reduced-density amorphous InGaZnO4 (ρ = 5.53 g cm⁻³), In atom (bonded to 5 O; to 4 O without the defect; 3.01 Å from the defect) at interstitial H (charge -1; as a hydroxyl; nearest metals Zn at 2.3 Å, Zn at 2.4 Å, Ga at 3.0 Å, In at 3.0 Å and Zn at 3.0 Å)
functional: HSE06 on r2SCAN geometries
remark: such values missed their lab check, which had only other elements; a learned potential made the glass; metals trap two of the electrons, and in HSE06 such forms are almost never as stable as charge +1; includes a lasting rearrangement of the glass
¹¹⁵In quadrupolar coupling constant C_Q: 211 MHz